OH-terminated amorphous HfO₂ (6.7 OH nm⁻²), intact adsorbed HNEt2, θ = 0.84 nm⁻² by r2SCAN on r2SCAN+rVV10 geometries (remark: one small patch, and a learned potential made the glass) => adsorbate-induced vacuum level shift relative to the adsorbate-free surface -0.40 eV